Calculated properties

According to DFT (r2SCAN), a Ga atom (bonded to 4 O; 3.55 Å from the defect) at an O vacancy holding one H (charge +1; as H on metal; the missing O was bonded to 1 Ga and 3 Zn; nearest metals Zn at 1.8 Å, Zn at 1.9 Å, Zn at 2.6 Å, Ga at 3.0 Å and In at 3.4 Å) in amorphous InGaZnO4 (remark: such values missed their lab check; a learned potential made the glass) has a ⁷¹Ga quadrupolar coupling constant C_Q of 18.9 MHz and a quadrupolar asymmetry parameter ηQ of 0.82.